Calculations on an In atom (bonded to 5 O; 3.68 Å from the defect) at interstitial H (charge +1; as a hydroxyl; nearest metals Zn at 2.4 Å, In at 2.6 Å, In at 2.7 Å, In at 2.8 Å and Zn at 2.8 Å) in amorphous InZnO_x (In/Zn = 5/1) with r²SCAN (remark: such values missed their lab check, which had only other elements; a learned potential made the glass) yield a ¹¹⁵In NMR quadrupolar coupling parameter C_Q of 214 MHz and an electric-field-gradient (EFG) asymmetry η of 0.87.
Calculations on an In atom (bonded to 6 O; to 5 O without the defect; 2.67 Å from the defect) at two interstitial H from a split H2 (charge 0; as one H on metal and a hydroxyl; the metals nearest to either H are In at 1.8 Å, Ga at 2.3 Å, In at 2.7 Å, In at 2.7 Å and In at 2.8 Å) in amorphous InGaO_x (In/Ga = 1/1) with HSE06 on r²SCAN geometries (remark: such values missed their lab check, which had only other elements; a learned potential made the glass) yield a ¹¹⁵In NMR quadrupolar coupling parameter C_Q of -292 MHz.
With LAK on r²SCAN geometries, we obtain for an In atom (bonded to 6 O; 3.84 Å from the defect) at interstitial H (charge -1; as a hydroxyl; nearest metals Zn at 2.4 Å, Zn at 2.4 Å, Zn at 2.4 Å, Ga at 2.6 Å and In at 2.7 Å) in a-InGaZnO (In:Ga:Zn = 1:3:2) (remark: such values missed their lab check, which had only other elements; a learned potential made the glass; metals trap two of the electrons, and in HSE06 such forms are almost never as stable as charge +1; includes a lasting rearrangement of the glass; the sign means little, as η is near 1) a ¹¹⁵In NMR quadrupolar coupling parameter C_Q of 188 MHz.
With r²SCAN, we obtain for an In atom (with a share of the trapped electrons; neighbours O at 2.16, 2.22, 2.27 and 2.33 Å; nearest metal In at 2.83 Å; 3.34 Å from the defect) at interstitial H (charge -1; as a hydroxyl; nearest metals In at 2.5 Å, In at 2.6 Å, In at 2.8 Å, In at 2.8 Å and In at 3.0 Å) in In2O3 in the amorphous state (remark: such values missed their lab check, which had only other elements; a learned potential made the glass; it may ionize in a larger cell; metals trap two of the electrons, and in HSE06 such forms are almost never as stable as charge +1; includes a lasting rearrangement of the glass) a ¹¹⁵In NMR quadrupolar coupling parameter C_Q of -206 MHz and an electric-field-gradient (EFG) asymmetry η of 0.35.